DFT results

We ran HLE16 on AlScGa4Y2N8 (#38) (uniaxial strain ∥ [001]: -3%) and found that its onset of strong absorption (10 per μm) is 4.010 eV, its reflectance at 589 nm is 18.08 %, its refractive index at 589 nm is 2.480, its extinction coefficient at 589 nm is 0.000, its refractive index at 193 nm is 2.440 and its extinction coefficient at 193 nm is 1.884.
When RhNaRbF6 (#149) is calculated with PBEsol (remark: without LO-TO splitting), the top optical phonon is 577 cm⁻¹.
We ran r2SCAN on chromium(II) selenide (#63) and found that its energy of formation is -0.70 eV per atom.
We ran PBEsol on Zn4Ag5Ta (#123) (remark: without LO-TO splitting) and found that its top optical phonon is 182 cm⁻¹.
We ran r2SCAN on ZnCuAl4O8 (F-43m) and found that its net moment is 0.07 μB per atom.
We ran GFN1-xTB (tight binding) on PtIr7 (#42) (remark: without LO-TO splitting) and found that its top optical phonon is 134 cm⁻¹.
When NbMo2Se4Te2 (P3m1) is calculated with LDA (remark: doubtful: it includes the strain energy of another functional's geometry), the energy of formation is -0.59 eV per atom.
We ran OFR2 on BaAgPO4 (P-421m) and found that its volume is 18.0 Å³ per atom.
When BiAu3Na2RbAs (#160) is calculated with r2SCAN, the hole mass (harmonic mean over directions) is 0.146 m_e.
We ran HSE06 on SnLi2GeTe4 (#8) and found that its calculated band gap is 1.17 eV.
When Ta2Pt3S6Se4 (P3m1) is calculated with r²SCAN+D3(BJ), the energy of formation is -0.70 eV per atom.
When Pd9MoTa2 (#123) ((001) biaxial strain, ε = +1.2%) is calculated with PBEsol, the lattice constant a is 3.963 Å, the lattice constant c is 11.57 Å, the density is 12.94 g/cm³, the mean distance to the nearest neighbour is 2.726 Å, the shortest distance from Pd to its first shell of neighbours is 2.690 Å and the longest distance from Pd to its first shell of neighbours is 2.803 Å.